Simulation summary

* Zr2TiMoS8 in No. 10, on the lattice of Zr2TiMoSe8: LDA electronic DOS in a window of about ±0.4 eV centered on the Fermi energy 0.456 states/eV per atom, highest spin magnetic moment among all atomic sites 0.000 Bohr magnetons
* BaPb3 in R-3m: TPSS electronic DOS in a window of about ±0.4 eV centered on the Fermi energy 0.502 states/eV per atom
* AuZn in Pm-3m, on the lattice of MnZn: PBE electronic DOS in a window of about ±0.4 eV centered on the Fermi energy 0.218 states/eV per atom
* Ir2NiCoAl8 in C222: r2SCAN electronic DOS in a window of about ±0.4 eV centered on the Fermi energy 0.440 states/eV per atom